| compound | case | functional | vertical ionization potential [eV] |
|---|---|---|---|
| gaseous CFCl3 | name: trichlorofluoromethane | CCSD(T)//ωB97X-D3(BJ) | 11.79 |